Simulation summary

zinc-blende ZnTe, ε_biax = +3% in the (001) plane, all other strains zero
functional: PET-OMAD-S (machine-learned potential)
strain energy per atom: 15.62 meV/atom
mean in-plane normal stress in the tension-positive convention: 2.794 GPa

elemental gallium-I, uniaxial strain ∥ [100]: -1%
functional: PBEsol
remark: doubtful: the k-mesh, or the interpolation on it, may be too coarse
strain energy per atom: 0.204 meV/atom
longitudinal stress in uniaxial tension (+) or compression (−): -0.169 GPa

ordered Sc0.5Al0.5N in P3m1, biaxially strained by +1.6% in the (0001) plane
functional: PW91
strain energy per atom: 4.206 meV/atom
mean in-plane normal stress in the tension-positive convention: 3.186 GPa

cubic cadmium difluoride, ε_biax = +2.25% in the (001) plane, all other strains zero
functional: PBE
strain energy per atom: 7.836 meV/atom
mean in-plane normal stress in the tension-positive convention: 4.492 GPa

ordered Ga0.5Al0.5N in R3m, uniaxial strain ∥ [1-100]: -0.5%
functional: PET-OMAD-S+D3(BJ) (machine-learned potential)
strain energy per atom: 0.245 meV/atom
longitudinal stress in uniaxial tension (+) or compression (−): -1.443 GPa

molybdenum in Im-3m, sheared by +4.5% between the [110] and [001] axes
functional: PET-OMAD-S (machine-learned potential)
strain energy per atom: 7.500 meV/atom
shear stress: 3.503 GPa

ZB indium monophosphide, uniaxial strain ∥ [111]: -1.5%
functional: PBE+D3(BJ)
strain energy per atom: 1.953 meV/atom
longitudinal stress in uniaxial tension (+) or compression (−): -1.586 GPa

rock-salt calcium monosulfide, ε_biax = +1.6% in the (111) plane, all other strains zero
functional: r2SCAN
strain energy per atom: 4.962 meV/atom
mean in-plane normal stress in the tension-positive convention: 2.183 GPa

cubic cadmium(II) telluride, biaxially strained by +2% in the (001) plane
functional: PET-MAD-S 1.6 (machine-learned potential)
strain energy per atom: 2.477 meV/atom
mean in-plane normal stress in the tension-positive convention: 0.637 GPa

zinc-blende gallium monoarsenide in F-43m, uniaxial strain ∥ [110]: -1.2%
functional: LDA
strain energy per atom: 1.262 meV/atom
longitudinal stress in uniaxial tension (+) or compression (−): -1.469 GPa

zinc-blende BP in F-43m, +2% uniaxial strain along [111], other dimensions held
functional: SevenNet-l3i5+D3(BJ) (machine-learned potential)
strain energy per atom: 3.355 meV/atom
longitudinal stress in uniaxial tension (+) or compression (−): 4.649 GPa

ceria (ceric oxide) in Fm-3m, biaxially strained by -1% in the (001) plane
functional: SevenNet-0 (machine-learned potential)
strain energy per atom: 2.796 meV/atom
mean in-plane normal stress in the tension-positive convention: -3.295 GPa